YCl₂ (space group C2/m)
functional: r²SCAN+D4
enthalpy of formation: -2.30 eV per atom

LiMnAuTe2 (space group P3m1)
functional: r²SCAN+rVV10
enthalpy of formation: -0.52 eV per atom

Ruddlesden–Popper Li₂SrNb₂O₇ (space group I4/mmm)
functional: DFT-HSE06
enthalpy of formation: -2.77 eV per atom

BaSn₄O₂(BO₃)₂ (space group C2/c)
functional: DFT-r2SCAN
enthalpy of formation: -1.98 eV per atom

Sc₃N₂S (space group P6₃/mmc)
functional: DFT-r2SCAN
enthalpy of formation: -2.14 eV per atom

Tl2ZrCl6 (space group P21/c)
functional: r²SCAN+rVV10
enthalpy of formation: -1.82 eV per atom

Gd₃B₂N₃ (space group Cmmm)
functional: DFT-r2SCAN
enthalpy of formation: -1.45 eV per atom

Na₄HgAs₂ (space group R3̄m)
functional: r²SCAN+rVV10
enthalpy of formation: -0.49 eV per atom

MoAl₅ (space group R32)
functional: DFT-r2SCAN
enthalpy of formation: -0.26 eV per atom

CoB (space group Pnma)
functional: DFT-r2SCAN
enthalpy of formation: -0.29 eV per atom

CsCo₂VS₆ (space group Cm)
functional: DFT-r2SCAN
enthalpy of formation: -0.83 eV per atom

Li₂PbSn₂ (space group P4/mmm)
functional: DFT-r2SCAN
enthalpy of formation: -0.23 eV per atom

ZrNbSi (space group I4/mmm)
functional: DFT-r2SCAN
enthalpy of formation: -0.80 eV per atom

CaNiBN (space group P4/nmm)
functional: r²SCAN+rVV10
enthalpy of formation: -1.01 eV per atom

RbBO2 (space group Fd-3m)
functional: DFT-r2SCAN
enthalpy of formation: -2.12 eV per atom
measured: RbBO2 (R-3c): formation enthalpy -971 kJ/mol, or -2.516 eV/atom (298 K)

LiBBr₄ (space group Cmcm)
functional: rev-vdW-DF2
enthalpy of formation: -0.78 eV per atom

ZnBe2I4Br2 (space group Ibam)
functional: r²SCAN+rVV10
enthalpy of formation: -0.79 eV per atom

PaNi4InH (space group F-43m)
functional: DFT-r2SCAN
enthalpy of formation: -0.29 eV per atom

SrNiGe (space group Pnma)
functional: DFT-r2SCAN
enthalpy of formation: -0.55 eV per atom

gamma-PdCl₂
functional: rev-vdW-DF2
enthalpy of formation: -0.61 eV per atom
measured: PdCl2 (phase not stated): formation enthalpy -189.9 kJ/mol (298 K)

HgCdTi2O6 (space group Pmn21)
functional: DFT-r2SCAN
enthalpy of formation: -2.30 eV per atom

TaNbNF₇ (space group P2₁)
functional: r²SCAN+D4
enthalpy of formation: -3.03 eV per atom

KLi₂YF₆ (space group Fm3̄m)
functional: DFT-HSE06
enthalpy of formation: -3.28 eV per atom

Th₂N₂S (space group P3̄m1)
functional: DFT-HSE06
enthalpy of formation: -2.16 eV per atom

RbPbBr₃ (space group R3̄)
functional: r²SCAN+rVV10
enthalpy of formation: -1.41 eV per atom

ThRhH₆ (space group F4̄3m)
functional: DFT-r2SCAN
enthalpy of formation: -0.41 eV per atom

RbNbMoO₆ (space group R3m)
functional: DFT-r2SCAN
enthalpy of formation: -2.38 eV per atom

CuTiS2 (space group R3m)
functional: DFT-PBEsol
enthalpy of formation: -1.03 eV per atom

NiCuSb (space group P6₃/mmc)
functional: DFT-r2SCAN
enthalpy of formation: 0.22 eV per atom

Cu2MgSiSe4 (space group I-4)
functional: DFT-HSE06
enthalpy of formation: -0.68 eV per atom

rock-salt MnO
functional: DFT-r2SCAN
enthalpy of formation: -1.87 eV per atom
measured: formation enthalpy -385 kJ/mol (cubic, 298 K)

CaCu5-type LaCu₅ (space group P6/mmm)
functional: r²SCAN+rVV10
enthalpy of formation: -0.13 eV per atom
measured: formation enthalpy -75.7 kJ/mol (298 K)